[perturbation theory (r2SCAN)] As₂SeTe₂ (P2₁/c), temperature: 600, bands: hse06, carriers: electrons, doping: 19: ε∞ used in AMSET = 12.8
[perturbation theory (r2SCAN)] BeGeN₂ (P4₁2₁2): ε∞ used in AMSET = 4.8
[perturbation theory (r2SCAN)] S₂Te₇ (C2), temperature: 300, bands: hse06, carriers: holes, doping: 19: ε∞ used in AMSET = 18.2
[perturbation theory (r2SCAN)] molybdic oxide (R3̄), temperature: 900, bands: hse06, carriers: electrons, doping: 19: ε∞ used in AMSET = 5.2
[perturbation theory (r2SCAN)] Se8S (C2): ε∞ used in AMSET = 9.8
[perturbation theory (r2SCAN)] CaPbSnTe₃ (Imm2), temperature: 600, bands: hse06, carriers: holes, doping: 19: ε∞ used in AMSET = 16.8
[perturbation theory (r2SCAN)] SbScSe₃ (R3m), temperature: 600, bands: hse06, carriers: electrons, doping: 19: ε∞ used in AMSET = 12.2
[perturbation theory (r2SCAN)] CuSbSeTe (Pnma), temperature: 600, bands: hse06, carriers: holes, doping: 19: ε∞ used in AMSET = 16.1
[perturbation theory (r2SCAN)] AgCuSiTe₃ (Cc), temperature: 600, bands: hse06, carriers: electrons, doping: 19: ε∞ used in AMSET = 11.5
[perturbation theory (r2SCAN)] Ga₂GeMgN₄ (I4̄2m), temperature: 300, bands: hse06, carriers: holes, doping: 19: ε∞ used in AMSET = 5.1
[perturbation theory (r2SCAN)] scheelite lutetium vanadate: ε∞ used in AMSET = 4.8
[perturbation theory (r2SCAN)] HfOs₂Si (Fm3̄m), temperature: 900, bands: hse06, carriers: holes, doping: 19: ε∞ used in AMSET = 21.0
[perturbation theory (r2SCAN)] CsYHf2Te6 (Cmc21), temperature: 900, bands: hse06, carriers: holes, doping: 19: ε∞ used in AMSET = 7.5
[perturbation theory (r2SCAN)] Ge₃N₂O₃ (Cmc2₁), temperature: 300, bands: hse06, carriers: electrons, doping: 19: ε∞ used in AMSET = 3.5
[perturbation theory (r2SCAN)] BiGa₂KNaSb₇ (Pmn2₁), temperature: 600, bands: hse06, carriers: electrons, doping: 19: ε∞ used in AMSET = 13.7
[perturbation theory (r2SCAN)] AuAsTe (C2/c), temperature: 600, bands: hse06, carriers: electrons, doping: 19: ε∞ used in AMSET = 30.1
[perturbation theory (r2SCAN)] Bi₂CaMg₄Sn (R3̄m), temperature: 900, bands: hse06, carriers: electrons, doping: 19: ε∞ used in AMSET = 12.2
[perturbation theory (r2SCAN)] TlGaTe2 (I4/mcm), temperature: 600, bands: hse06, carriers: electrons, doping: 19: ε∞ used in AMSET = 11.1
[perturbation theory (r2SCAN)] ordered CdSe₁.₅S₀.₅ (P2₁), temperature: 600, bands: hse06, carriers: holes, doping: 19: ε∞ used in AMSET = 8.3
[perturbation theory (r2SCAN)] copper antimony ditelluride (Pnma), temperature: 300, bands: hse06, carriers: holes, doping: 19: ε∞ used in AMSET = 19.5
[perturbation theory (r2SCAN)] AgP₃Si₂ (Cc), temperature: 600, bands: hse06, carriers: electrons, doping: 19: ε∞ used in AMSET = 12.7
[perturbation theory (r2SCAN)] N₃RbZr₂ (P3̄m1), temperature: 300, bands: hse06, carriers: electrons, doping: 19: ε∞ used in AMSET = 7.1
[perturbation theory (r2SCAN)] AgAlHg₂Te₄ (I4̄2m), temperature: 600, bands: hse06, carriers: electrons, doping: 19: ε∞ used in AMSET = 10.5
[perturbation theory (r2SCAN)] CdTe3 (C2/c), temperature: 600, bands: hse06, carriers: holes, doping: 19: ε∞ used in AMSET = 30.7